DFT results

GaVO4 (C2/m), (001) surface, 18.6 Å film; HISS; electron affinity χ 4.17 eV
triclinic CuTa2O6 (P-1, No. 2); GGA-PBEsol (remark: not the ground state; doubtful: the gap is so narrow that the bands may be inverted); hole effective mass m_h* harmonically averaged over directions 1.107 m_e